{"formula": "Ca5ScMg6", "sg": "Immm, No. 71", "xc": "DFT-r2SCAN", "formation energy [eV/atom]": -0.05}
{"formula": "SrLa2In3", "sg": "P4/mmm, No. 123", "xc": "DFT-r2SCAN", "formation energy [eV/atom]": -0.60}
{"formula": "Ti7TaN8", "sg": "Fm-3m, No. 225", "xc": "DFT-r2SCAN", "interband ε2 (3 eV)": 2.0, "interband ε2 (5 eV)": 5.2}
{"formula": "RhAl8", "sg": "I4/mmm, No. 139", "xc": "DFT-r2SCAN", "permittivity at 633 nm (ε1)": -24, "permittivity at 633 nm (ε2)": 30}
{"formula": "VMo2S4", "sg": "C2/c", "xc": "DFT-r2SCAN", "elastic constant (C46) [GPa]": 11.2}
{"formula": "K3Gd(BO3)2", "sg": "Pnnm", "xc": "DFT-r2SCAN", "electron density of states mass [m_e]": 0.40, "effective density of conduction states at 300 K [per cm³]": 6.4e+18, "distance to the next conduction band of its spin [eV]": 0.68, "distance to the conduction bottom of the other spin [eV]": 0.05, "hole mass [m_e]": 2.4, "hole density of states mass [m_e]": 3.1}
{"formula": "RuPtCuSi", "sg": "F-43m, No. 216", "xc": "DFT-r2SCAN", "states at the Fermi level [per eV per atom]": 0.33}
{"formula": "Ag4Ge2Te5", "sg": "R-3m, No. 166", "xc": "r²SCAN+rVV10", "mean Bader basin volume (Ag) [Å³]": 22.7, "mean Bader basin volume (Ge) [Å³]": 19.8, "mean Bader basin volume (Te) [Å³]": 33.2}
{"formula": "NiV2F12", "sg": "P-1, No. 2", "xc": "r²SCAN+U+rVV10", "magnetic moment [μB/atom]": 0.13}
{"formula": "Ac2RuO6", "sg": "P2_1/c, No. 14", "xc": "DFT-r2SCAN", "formation energy [eV/atom]": -2.54}
{"formula": "NiMnF6", "sg": "R-3, No. 148", "xc": "r²SCAN+U", "field gradient Vzz (Ni) [×10²¹ V/m²]": -0.31, "field gradient's asymmetry (Ni)": 0.00, "quadrupole coupling size (Ni) [MHz]": 1.23, "highest NQR line (Ni) [MHz]": 0.613, "field gradient Vzz (Mn) [×10²¹ V/m²]": -0.36, "field gradient's asymmetry (Mn)": 0.00}
{"formula": "Ti2Cr3Si", "sg": "R-3m", "xc": "DFT-r2SCAN", "interband ε2 (3 eV)": 21, "interband ε2 (5 eV)": 10}
{"formula": "MgTi4InC2", "sg": "P-6m2, No. 187", "xc": "DFT-r2SCAN", "states at the Fermi level per eV per atom of its element (Ti 3d)": 0.68, "states at the Fermi level per eV per atom of its element (In 5s)": 0.033, "states at the Fermi level per eV per atom of its element (In 5p)": 0.14, "states at the Fermi level per eV per atom of its element (C 2p)": 0.049}
{"formula": "Y4GeBi2Se", "sg": "P2/m, No. 10", "xc": "r²SCAN+rVV10", "mean Bader basin volume (Y) [Å³]": 16.8, "mean Bader basin volume (Ge) [Å³]": 36.5, "mean Bader basin volume (Bi) [Å³]": 42.3, "mean Bader basin volume (Se) [Å³]": 34.0}
{"formula": "NiAu3", "sg": "I4/mmm, No. 139", "xc": "DFT-r2SCAN", "states at Fermi level with spin-orbit coupling [per eV per atom]": 0.40}
{"formula": "Ag2ZnInS4", "sg": "I-4, No. 82", "xc": "DFT-r2SCAN", "unscreened plasma energy of free electrons [eV]": 2.20, "lowest plasmon [eV]": 1.39, "width of clear window above plasmon [eV]": 0.00, "sunlight absorbed by an opaque piece [%]": 76, "daylight through a 10 nm film [%]": 90, "width of hyperbolic range [eV]": 0.00}
{"formula": "NaInPaBr6", "sg": "P-31c, No. 163", "xc": "DFT-HSE06", "calculated least direct gap [eV]": 3.25}
{"formula": "KLi2Cu3As2", "sg": "R-3m, No. 166", "xc": "DFT-r2SCAN", "electrons per atom (filled shells, K 3p)": 6.0, "band centre from the valence band top (filled shells, K 3p) [eV]": -14.67, "electrons per atom (filled shells, Cu 3d)": 9.8, "band centre from the valence band top (filled shells, Cu 3d) [eV]": -3.08, "electrons per atom (filled shells, As 4s)": 1.7, "band centre from the valence band top (filled shells, As 4s) [eV]": -10.81}
{"formula": "MnNi5Pt6", "sg": "Cmmm, No. 65", "xc": "r²SCAN+SOC", "magnetic anisotropy constant [MJ/m³]": 2.17, "magnetic anisotropy energy [meV per magnetic atom]": 0.36, "magnetic anisotropy field [T]": 7.1, "magnetic hardness parameter": 2.15, "bound on the energy product [kJ/m³]": 118, "spin magnetisation [T]": 0.77}
{"formula": "MgCrF5", "sg": "P2_1/c, No. 14", "xc": "r²SCAN+U", "volume [Å³/atom]": 11.8}
{"formula": "YAgGa3", "sg": "I4mm", "xc": "DFT-r2SCAN", "volume [Å³/atom]": 19.2}
{"formula": "ZrPd4Zn3", "sg": "R-3m, No. 166", "xc": "DFT-r2SCAN", "bulk modulus [GPa]": 155}
{"formula": "Ir3Ga2Al", "sg": "P4/mmm, No. 123", "xc": "DFT-r2SCAN", "field gradient Vzz (Ga) [×10²¹ V/m²]": -0.35, "field gradient's asymmetry (Ga)": 0.00, "quadrupole coupling size (Ga) [MHz]": 1.46, "highest NQR line (Ga) [MHz]": 0.731, "field gradient Vzz (Al) [×10²¹ V/m²]": 0.22, "field gradient's asymmetry (Al)": 0.00}
{"formula": "BiPd2F11", "sg": "I4/mcm, No. 140", "xc": "DFT-r2SCAN", "electrons per atom (filled shells, F 2p)": 5.5, "band centre from the valence band top (filled shells, F 2p) [eV]": -2.95}
{"formula": "Fe7Ni3", "sg": "C2/m, No. 12", "xc": "DFT-r2SCAN", "plasma frequency [eV]": 6.13, "rms Fermi velocity [×10⁵ m/s]": 4.98, "resistivity times mean free path [×10⁻¹⁶ Ω m²]": 9.84, "lowest plasma frequency [eV]": 5.93, "highest plasma frequency [eV]": 6.23, "resistivity times mean free path along best axis [×10⁻¹⁶ Ω m²]": 8.07}
{"formula": "BaRh5As3", "sg": "Cmcm", "xc": "DFT-r2SCAN", "interband ε2 (3 eV)": 12, "interband ε2 (5 eV)": 6.7}
{"formula": "HfCoAl3", "sg": "Pnma", "xc": "DFT-r2SCAN", "quadrupole coupling size (Co) [MHz]": 27.3, "highest NQR line (Co) [MHz]": 5.85}
{"formula": "KCe(SO4)2", "sg": "P-1, No. 2", "xc": "r²SCAN+U", "magnetic moment [μB/atom]": 0.08}
{"formula": "Zn3Sb2", "sg": "P-42_1m, No. 113", "xc": "DFT-r2SCAN", "elastic constant (C11) [GPa]": 83.6, "elastic constant (C12) [GPa]": 24.6, "elastic constant (C13) [GPa]": 41.4, "elastic constant (C33) [GPa]": 91.4, "elastic constant (C44) [GPa]": 33.3, "elastic constant (C66) [GPa]": 16.4}
{"formula": "La2MgCoSn", "sg": "P4/mmm, No. 123", "xc": "DFT-r2SCAN", "volume [Å³/atom]": 26.7}
{"formula": "Y4InGa12", "sg": "Im-3m, No. 229", "xc": "DFT-r2SCAN", "electrons per atom (filled shells, Ga 4s)": 1.1, "band centre from the Fermi level (filled shells, Ga 4s) [eV]": -6.36, "electrons per atom (filled shells, Ga 4p)": 2.1, "band centre from the Fermi level (filled shells, Ga 4p) [eV]": -3.62}
{"formula": "La5Y3", "sg": "Cmmm, No. 65", "xc": "DFT-r2SCAN", "volume [Å³/atom]": 35.8}